DFT results

- intermetallic La<sub>2</sub>Ni<sub>4</sub>ZnGa<sub>3</sub> (P-4m2, #115), -2.4% uniaxial strain along [110]: DFT-r2SCAN avg. transverse strain ε<sub>T</sub> 1.216 %
- intermetallic Sc<sub>4</sub>PdPt<sub>2</sub>Ga (R-3m, #166), -1.5% uniaxial strain along [0001]: DFT-r2SCAN avg. transverse strain ε<sub>T</sub> 0.459 %
- intermetallic Ir<sub>7</sub>RhNi<sub>2</sub> (P3m1, #156), +1.5% uniaxial strain along [0001]: DFT-r2SCAN avg. transverse strain ε<sub>T</sub> -0.432 %
- CsBe<sub>4</sub>As<sub>3</sub> (cesium beryllium arsenide) (P4/mmm, #123), -1.5% uniaxial strain along [001]: DFT-HSE06 avg. transverse strain ε<sub>T</sub> 0.236 %
- Ni<sub>3</sub>In<sub>2</sub>Se<sub>2</sub> shandite, +1% uniaxial strain along [1-100]: DFT-PBEsol avg. transverse strain ε<sub>T</sub> -0.324 %
- stannite Cu<sub>2</sub>MnSnS<sub>4</sub> (I-42m, #121), +1% uniaxial strain along [001]: DFT-PBEsol avg. transverse strain ε<sub>T</sub> -0.388 %
- ZrSnS<sub>4</sub> (zirconium tin sulfide) (P-4m2, #115), -3% uniaxial strain along [001]: DFT-HSE06 avg. transverse strain ε<sub>T</sub> 0.926 %
- Nb2MoS2Se4 (P3m1), +2.4% uniaxial strain along [11-20]: rev-vdW-DF2 avg. transverse strain ε<sub>T</sub> -0.544 %
- intermetallic Co<sub>2</sub>Pt<sub>2</sub>Ni<sub>3</sub> (R-3m, #166), -3.6% uniaxial strain along [1-100]: DFT-PBEsol avg. transverse strain ε<sub>T</sub> 1.151 %
- CuBeSe<sub>2</sub> (copper beryllium selenide) (I-42d, #122), +1% uniaxial strain along [110]: DFT-r2SCAN avg. transverse strain ε<sub>T</sub> -0.346 %
- intermetallic U<sub>2</sub>RuGa<sub>8</sub> (P4/mmm, #123), +2.4% uniaxial strain along [001]: DFT-PBEsol (remark: not the ground state) avg. transverse strain ε<sub>T</sub> -0.771 %
- Ga<sub>2</sub>S<sub>3</sub> (gallium sulfide) (I4<sub>1</sub>md, #109), -1% uniaxial strain along [001]: DFT-HSE06 avg. transverse strain ε<sub>T</sub> 0.209 %
- Ca1 P2 Pd4 Si2 Y1 (P4mm, #99), +2% uniaxial strain along [110]: DFT-r2SCAN avg. transverse strain ε<sub>T</sub> -0.669 %
- BaZrN<sub>2</sub> (barium zirconium nitride) (P4/nmm, #129), +1.5% uniaxial strain along [001]: DFT-HSE06 avg. transverse strain ε<sub>T</sub> -0.389 %
- ScGaAl<sub>2</sub>O<sub>6</sub> (scandium gallium aluminum oxide) (P-3m1, #164), -1.5% uniaxial strain along [0001]: DFT-r2SCAN avg. transverse strain ε<sub>T</sub> 0.400 %
- PtF4 (I41md), -0.75% uniaxial strain along [110]: DFT-PBEsol avg. transverse strain ε<sub>T</sub> 0.057 %
- RhPd (I41/amd), +2% uniaxial strain along [001]: DFT-r2SCAN avg. transverse strain ε<sub>T</sub> -0.686 %
- SrTaO<sub>3</sub> (strontium tantalum oxide) (I4/mcm, #140), +0.5% uniaxial strain along [110]: DFT-r2SCAN avg. transverse strain ε<sub>T</sub> -0.092 %
- intermetallic NdNiAl<sub>2</sub> (Cmcm, #63), +2% uniaxial strain along [001]: DFT-PBEsol (remark: doubtful: the cells may be in different spin or electronic states, so their differences needn't come from the stated change) avg. transverse strain ε<sub>T</sub> -0.621 %
- SrCaCu<sub>2</sub>As<sub>2</sub> (strontium calcium copper arsenide) (P-3m1, #164), -1.5% uniaxial strain along [0001]: DFT-r2SCAN avg. transverse strain ε<sub>T</sub> 0.238 %
- Bi1 Sb1 W1 (I4/mmm, #139), -0.8% uniaxial strain along [001]: r2SCAN+rVV10 avg. transverse strain ε<sub>T</sub> 0.104 %
- TiZnAl (P63/mmc), +2% uniaxial strain along [1-100]: DFT-r2SCAN avg. transverse strain ε<sub>T</sub> -0.460 %
- intermetallic PtTi<sub>4</sub>Al<sub>5</sub> (P4/m, #83), +2.4% uniaxial strain along [001]: DFT-r2SCAN avg. transverse strain ε<sub>T</sub> -0.968 %
- intermetallic Ti<sub>3</sub>Pd<sub>2</sub>PtIn<sub>3</sub> (P-62m, #189), +2.4% uniaxial strain along [0001]: DFT-r2SCAN avg. transverse strain ε<sub>T</sub> -0.703 %